Simulation summary

amorphous HfO2 surface with an OH density of 6.7 nm⁻², reaction Hf(MeCp)2Me(OMe) → Hf(MeCp)2(OMe)* + Me* (Hf(MeCp)2Me(OMe) = methoxo(methyl)bis(methylcyclopentadienyl)hafnium), A = 1.19 nm² per cell | r2SCAN+rVV10 (remark: one patch of a glass that a learned potential made; other bonds change too) | d_TS(Hf–O) of the bond formed in the reaction: 2.25 Å | d_TS(C–Hf) of the bond formed in the reaction: 2.55 Å | Hf–C separation at the saddle point for the bond that breaks: 2.71 Å | lower bound for the imaginary normal-mode frequency of the first-order saddle point: 271 cm⁻¹